Simulation summary

crystal; space group; case; measured; method; remark; electron effective mass [m_e]
K2Sn2Se5; C2/c; -; -; PBEsol; -; 0.22
Bi2GaSbTe6; -; 2D sheet, lattice fixed to that of Bi2InSbTe6; -; r2SCAN; -; 0.48
K2MgHfO4; C2/m, monoclinic; uniaxially strained by +2% along [001]; -; PBE; -; 0.83
M'-YTaO4; P2/c; -0.5% biaxial strain in the (100) plane; -; PBEsol; -; 1.65
wurtzite AlN; P63mc; +2% uniaxial strain along [0001]; -; BLYP; -; 0.30
tetragonal K2SnCl6; -; uniaxially strained by +3% along [001]; -; rSCAN; -; 0.68
NaInI2O6; Pc; +1.5% biaxial strain in the (001) plane, other dimensions held; -; PBEsol; doubtful; 1.20
SiO2; P6222, hexagonal; -; SiO2 (amorphous): electron mass 0.5 m_e (film, tunnelling effective mass, thermally grown thin oxide, Fowler-Nordheim tunnelling); PBEsol; -; 0.53